| Compound | Space group | Functional | E_f [eV atom⁻¹] |
|---|---|---|---|
| monoclinic CdMgSe₇Zn₅ | Cm, monoclinic | r²SCAN | -0.91 |